Simulation summary

optB88-vdW predicts that Mn3WB8 (Fmmm) (remark: doubtful: it includes the strain energy of another functional's geometry) has a mixing energy relative to MnB₂ and WB₂ in the P6/mmm structure of 17.60 meV/atom.
RPA@PBEsol gives orthorhombic B₄MnW (Immm, #71) (remark: doubtful: it includes the strain energy of another functional's geometry) a mixing energy relative to MnB₂ and WB₂ in the P6/mmm structure of -10.83 meV/atom.
PBEsol predicts that MnW3B8 (Fmmm) (remark: not the ground state; doubtful: the cell and its end members may not have kept one structure) has a mixing energy relative to MnB₂ and WB₂ in the P6/mmm structure of 8.842 meV/atom.